DFT results

## La8Sn5Sb (I-4, No. 82)
DFT-r2SCAN results
bulk elastic modulus: 50 GPa

## Ti2V2Mo5 (P1, No. 1)
DFT-r2SCAN results
avg. Bader charge (Ti): 1.10 e
avg. Bader charge (V): 0.48 e
avg. Bader charge (Mo): -0.63 e

## Ce4RuAt5 (C2/m, No. 12)
r2SCAN+rVV10 results
mh* (∥ b): 0.98 mₑ
hole effective mass along c: 3.5 mₑ
mh* normal to the bc plane: 6.1 mₑ

## CaCoGa3 (Pnma, No. 62)
DFT-r2SCAN results
Vzz(Ca): 2.02 ×10²¹ V/m²
EFG asymmetry parameter η at the Ca site: 0.51
magnitude of CQ(Ca): 1.99 MHz
highest pure quadrupole resonance frequency of calcium: 0.415 MHz
Vzz(Co): 1.46 ×10²¹ V/m²
EFG asymmetry parameter η at the Co site: 0.44

## Y5AgSe8 (F-43m, No. 216)
r2SCAN+rVV10 results
E_above_hull: 64 meV atom⁻¹
E_coh: 5.23 eV/atom
ρ: 4.84 g/cm3

## Ba2Zn4In3Ge (P-4m2, No. 115)
DFT-r2SCAN results
avg. Bader charge (Ba): 1.23 e
avg. Bader charge (Zn): -0.23 e
avg. Bader charge (In): -0.30 e
avg. Bader charge (Ge): -0.64 e

## Rh8Pt2Al (C2/m, No. 12)
DFT-r2SCAN results
NN Rh–Al separation: 2.65 Å
shortest Rh–Rh distance: 2.65 Å
NN Rh–Pt separation: 2.69 Å

## CuV2F12 (P-1, No. 2)
r2SCAN+U+rVV10 results
spin splitting between the valence band edges: 0.61 eV
conduction band edge splitting ΔEc between spin channels: 0.03 eV

## LaRhIrAl5 (Imm2, No. 44)
DFT-r2SCAN results
D(EF) with spin-orbit interaction: 0.41 per eV per atom
atomisation energy per atom including spin-orbit effects: 5.03 eV/atom

## C18H20Au2N8 (P-1, No. 2)
r2SCAN+rVV10 results
energy offset between the first and second valence bands: 0.39 eV

## DyErCl6 (C2, No. 5)
r2SCAN+rVV10 shifted to the HSE06 gap results
remark: 4f levels left out
direct absorption edge (α = 1 μm⁻¹): 6.36 eV
computed onset energy in excess of the band gap Eg: 0.36 eV
direct absorption edge (α = 10 μm⁻¹): 6.57 eV
589 nm absorption coefficient due to k-conserving transitions: 0.00 per μm
ideal PCE at 0.5 μm absorber thickness (direct transitions only): 0.0 %

## ScZrRuCu (P4mm)
DFT-r2SCAN results
avg. Bader charge (Sc): 1.51 e
avg. Bader charge (Zr): 1.47 e
avg. Bader charge (Ru): -1.71 e
avg. Bader charge (Cu): -1.27 e

## Li4FeO4 (P-1, No. 2)
r2SCAN+U results
ΔEf: -1.86 eV/atom

## YMgPd4Zn2 (R-3m, No. 166)
DFT-r2SCAN results
width of the energy range where the principal components of Re ε differ in sign: 0.00 eV
mean ε2 over 800–2500 nm (interband only, no Drude term): 29

## LaIn (P4/mmm, No. 123)
DFT-r2SCAN results
per-atom electron population of the occupied La(5d) states: 2.2
centre of gravity of the occupied La 5d states with respect to the Fermi energy: -1.64 eV
per-atom electron population of the occupied La(4f) states: 0.1
centre of gravity of the occupied La 4f states with respect to the Fermi energy: -0.95 eV
per-atom electron population of the occupied In(5s) states: 1.2
centre of gravity of the occupied In 5s states with respect to the Fermi energy: -5.27 eV

## Ca3YB24 (Cmmm, No. 65)
DFT-r2SCAN results
density of electronic states at εF: 0.051 per eV per atom